Calculations on SrS2 (I4/mcm, tetragonal) with r²SCAN+rVV10 yield a binding energy of the indirect exciton with the ions' screening of 0.1034 eV, a binding energy of the lowest exciton with the ions' screening of 0.1034 eV, a radius of the lowest exciton with the ions' screening of 8.7 Å, a phonon energy under which nine tenths of the ions' screening lies of 30 meV and a share by which the ions weaken the binding of the lowest exciton, be it direct or indirect of 41 %.